Simulation summary

Sn4VS10 (C2/m), freestanding sheet, 1 layer thick / PBE+D3(BJ) (remark: doubtful) / work function 5.96 eV
antifluorite diberyllium boride, (110) surface, film thickness 9.7 Å / r2SCAN / work function 4.83 eV
Si3C (Imm2), (110) surface, film thickness 6.5 Å / LDA (remark: doubtful) / work function 4.68 eV
rutile vanadium dioxide (P4_2/mnm), (001) surface, film thickness 5.7 Å / PBE / work function 4.86 eV [measured: VO2 (P21/c): work function = 4.81 eV]